Simulation summary

ScPtAl (P63/mmc) by DFT (r2SCAN) -> root-mean-square Fermi speed ⟨v_F²⟩^(1/2) 6.68 10⁵ m/s, a-axis plasma frequency 4.61 eV, plasma frequency ω_p along b 4.61 eV, c-axis plasma energy ħω_p 6.07 eV
TaMnCo2 (Fm-3m, #225) by DFT (r2SCAN) -> root-mean-square Fermi speed ⟨v_F²⟩^(1/2) 4.11 10⁵ m/s, a-axis plasma frequency 4.14 eV, plasma frequency ω_p along b 4.14 eV, c-axis plasma energy ħω_p 4.14 eV
WRu2Ir (P4/mmm, #123) by DFT (r2SCAN) -> root-mean-square Fermi speed ⟨v_F²⟩^(1/2) 5.60 10⁵ m/s, a-axis plasma frequency 6.27 eV, plasma frequency ω_p along b 6.27 eV, c-axis plasma energy ħω_p 6.13 eV
MnAl (Pnma) by DFT (r2SCAN) -> root-mean-square Fermi speed ⟨v_F²⟩^(1/2) 5.27 10⁵ m/s, a-axis plasma frequency 3.87 eV, plasma frequency ω_p along b 5.72 eV, c-axis plasma energy ħω_p 4.31 eV
CoOsAl2 (Fm-3m, #225) by DFT (r2SCAN) -> root-mean-square Fermi speed ⟨v_F²⟩^(1/2) 7.14 10⁵ m/s, a-axis plasma frequency 5.33 eV, plasma frequency ω_p along b 5.33 eV, c-axis plasma energy ħω_p 5.33 eV
TmIr (Pm-3m, #221) by DFT (r2SCAN) -> root-mean-square Fermi speed ⟨v_F²⟩^(1/2) 6.95 10⁵ m/s, a-axis plasma frequency 3.98 eV, plasma frequency ω_p along b 3.98 eV, c-axis plasma energy ħω_p 3.98 eV
HfCoRu2Al2 (P-3m1, #164) by DFT (r2SCAN) -> root-mean-square Fermi speed ⟨v_F²⟩^(1/2) 5.03 10⁵ m/s, a-axis plasma frequency 4.11 eV, plasma frequency ω_p along b 4.11 eV, c-axis plasma energy ħω_p 3.59 eV
TiTa3Co8Ga3Si (Pm-3m) by DFT (r2SCAN) -> root-mean-square Fermi speed ⟨v_F²⟩^(1/2) 4.67 10⁵ m/s, a-axis plasma frequency 2.90 eV, plasma frequency ω_p along b 2.90 eV, c-axis plasma energy ħω_p 2.90 eV
FeAl (P21/m) by DFT (r2SCAN) -> root-mean-square Fermi speed ⟨v_F²⟩^(1/2) 2.68 10⁵ m/s, a-axis plasma frequency 2.04 eV, plasma frequency ω_p along b 3.55 eV, c-axis plasma energy ħω_p 2.64 eV
WRh (Pnma, #62) by DFT (r2SCAN) -> root-mean-square Fermi speed ⟨v_F²⟩^(1/2) 3.88 10⁵ m/s, a-axis plasma frequency 3.97 eV, plasma frequency ω_p along b 4.84 eV, c-axis plasma energy ħω_p 4.14 eV
HfCo2Si2 (I4/mmm, #139) by DFT (r2SCAN) -> root-mean-square Fermi speed ⟨v_F²⟩^(1/2) 5.05 10⁵ m/s, a-axis plasma frequency 3.78 eV, plasma frequency ω_p along b 3.78 eV, c-axis plasma energy ħω_p 5.68 eV
TiFeOs2Al2 (P-3m1) by DFT (r2SCAN) -> root-mean-square Fermi speed ⟨v_F²⟩^(1/2) 2.17 10⁵ m/s, a-axis plasma frequency 1.81 eV, plasma frequency ω_p along b 1.81 eV, c-axis plasma energy ħω_p 1.78 eV
ZrNi4Sn (F-43m) by DFT (r2SCAN) -> root-mean-square Fermi speed ⟨v_F²⟩^(1/2) 2.15 10⁵ m/s, a-axis plasma frequency 2.77 eV, plasma frequency ω_p along b 2.77 eV, c-axis plasma energy ħω_p 2.77 eV
ScNiAl (Pnma, #62) by DFT (r2SCAN) -> root-mean-square Fermi speed ⟨v_F²⟩^(1/2) 4.08 10⁵ m/s
Ta3WCo8BeGa3 (Pm-3m) by DFT (r2SCAN) -> root-mean-square Fermi speed ⟨v_F²⟩^(1/2) 4.87 10⁵ m/s, a-axis plasma frequency 3.03 eV, plasma frequency ω_p along b 3.03 eV, c-axis plasma energy ħω_p 3.03 eV
TaRh (Pmma) by DFT (r2SCAN) -> root-mean-square Fermi speed ⟨v_F²⟩^(1/2) 5.13 10⁵ m/s, a-axis plasma frequency 5.01 eV, plasma frequency ω_p along b 6.71 eV, c-axis plasma energy ħω_p 5.86 eV
Co3AlSi4 (R-3m) by DFT (r2SCAN) -> root-mean-square Fermi speed ⟨v_F²⟩^(1/2) 5.11 10⁵ m/s, a-axis plasma frequency 5.11 eV, plasma frequency ω_p along b 5.11 eV, c-axis plasma energy ħω_p 2.59 eV
NiRu2Al3 (Pmma, #51) by DFT (r2SCAN) -> root-mean-square Fermi speed ⟨v_F²⟩^(1/2) 6.14 10⁵ m/s, a-axis plasma frequency 5.03 eV, plasma frequency ω_p along b 3.80 eV, c-axis plasma energy ħω_p 4.45 eV
Zr5TaNi6 (Amm2, #38) by DFT (r2SCAN) -> root-mean-square Fermi speed ⟨v_F²⟩^(1/2) 2.99 10⁵ m/s, a-axis plasma frequency 2.83 eV, plasma frequency ω_p along b 3.12 eV, c-axis plasma energy ħω_p 2.58 eV
Cu3Au-type MnNi3 by DFT (r2SCAN) -> root-mean-square Fermi speed ⟨v_F²⟩^(1/2) 5.79 10⁵ m/s, a-axis plasma frequency 5.90 eV, plasma frequency ω_p along b 5.90 eV, c-axis plasma energy ħω_p 5.90 eV
Co2AlSi3 (Pn-3m, #224) by DFT (r2SCAN) -> root-mean-square Fermi speed ⟨v_F²⟩^(1/2) 4.81 10⁵ m/s, a-axis plasma frequency 4.19 eV, plasma frequency ω_p along b 4.19 eV, c-axis plasma energy ħω_p 4.19 eV
HfFeAl (Cmcm) by DFT (r2SCAN) -> root-mean-square Fermi speed ⟨v_F²⟩^(1/2) 2.52 10⁵ m/s, a-axis plasma frequency 1.95 eV, plasma frequency ω_p along b 1.76 eV, c-axis plasma energy ħω_p 2.30 eV
Lu3ScAl8 (R3m, #160) by DFT (r2SCAN) -> root-mean-square Fermi speed ⟨v_F²⟩^(1/2) 4.64 10⁵ m/s, a-axis plasma frequency 4.13 eV, plasma frequency ω_p along b 4.13 eV, c-axis plasma energy ħω_p 3.99 eV
MoRe7Al4 (P4mm, #99) by DFT (r2SCAN) -> root-mean-square Fermi speed ⟨v_F²⟩^(1/2) 3.87 10⁵ m/s, a-axis plasma frequency 4.19 eV, plasma frequency ω_p along b 4.19 eV, c-axis plasma energy ħω_p 1.06 eV
MoSi (P4/nmm, #129) by DFT (r2SCAN) -> root-mean-square Fermi speed ⟨v_F²⟩^(1/2) 5.23 10⁵ m/s, a-axis plasma frequency 4.00 eV, plasma frequency ω_p along b 4.00 eV, c-axis plasma energy ħω_p 3.46 eV
HfRh (Pm-3m, #221) by DFT (r2SCAN) -> root-mean-square Fermi speed ⟨v_F²⟩^(1/2) 6.22 10⁵ m/s, a-axis plasma frequency 7.14 eV, plasma frequency ω_p along b 7.14 eV, c-axis plasma energy ħω_p 7.14 eV
TmLu3Al8 (P3m1, #156) by DFT (r2SCAN) -> root-mean-square Fermi speed ⟨v_F²⟩^(1/2) 4.95 10⁵ m/s, a-axis plasma frequency 4.05 eV, plasma frequency ω_p along b 4.05 eV, c-axis plasma energy ħω_p 4.49 eV
RhAl (rhodium aluminide) (Pnma, #62) by DFT (r2SCAN) -> root-mean-square Fermi speed ⟨v_F²⟩^(1/2) 6.50 10⁵ m/s, a-axis plasma frequency 4.75 eV, plasma frequency ω_p along b 5.90 eV, c-axis plasma energy ħω_p 4.98 eV
Ta2Co3Ga (P63/mmc, #194) by DFT (r2SCAN) -> root-mean-square Fermi speed ⟨v_F²⟩^(1/2) 2.51 10⁵ m/s, a-axis plasma frequency 2.34 eV, plasma frequency ω_p along b 2.34 eV, c-axis plasma energy ħω_p 3.69 eV
WMnIr2 (P4/mmm, #123) by DFT (r2SCAN) -> root-mean-square Fermi speed ⟨v_F²⟩^(1/2) 5.22 10⁵ m/s, a-axis plasma frequency 5.67 eV, plasma frequency ω_p along b 5.67 eV, c-axis plasma energy ħω_p 2.55 eV
SrCu2Si (Cmcm, #63) by DFT (r2SCAN) -> root-mean-square Fermi speed ⟨v_F²⟩^(1/2) 6.44 10⁵ m/s, a-axis plasma frequency 4.45 eV, plasma frequency ω_p along b 5.37 eV, c-axis plasma energy ħω_p 5.27 eV
theta-CuAl2 (I4/mcm) by DFT (r2SCAN) -> root-mean-square Fermi speed ⟨v_F²⟩^(1/2) 11.60 10⁵ m/s